Within HSE06, AuSnSb [P2<sub>1</sub>3, no. 198] is found to have a theoretical band gap E<sub>g</sub> of 0.00 eV.

CdZn<sub>3</sub>Se<sub>2</sub>Te<sub>2</sub> [Pm, no. 6] (under biaxial strain of -3.6% in the (010) plane, other dimensions fixed) was studied in HSE06 (remark: without LO-TO splitting), where its maximum zone-center phonon frequency (no LO-TO splitting) equals 233 cm^-1.

Y<sub>2</sub>AuGe [Amm2, no. 38] (keeping the Y<sub>2</sub>PdGe lattice) was studied in r2SCAN (remark: without LO-TO splitting), where its maximum zone-center phonon frequency (no LO-TO splitting) equals 201 cm^-1.

Within HSE06, NaSnH [P2<sub>1</sub>/m, no. 11] is found to have a theoretical band gap E<sub>g</sub> of 0.34 eV.

Within AM05, AuSbO<sub>2</sub> [P2<sub>1</sub>/m, no. 11] is found to have an average volume per atom of 16.0 Å³/atom.

BaLiCu2 [R3m] was studied in PBEsol, where its average volume per atom equals 22.1 Å³/atom.

Within WC, RuRh<sub>2</sub>Al<sub>3</sub> [P4/mmm, no. 123] is found to have a DOS near E<sub>F</sub> (about ±0.2 eV) of 0.269 states/eV per atom.

GaAl<sub>5</sub>N<sub>5</sub>As [R3, no. 146] was studied in PET-OMAD-S (machine-learned potential), where its bulk modulus equals 156 GPa.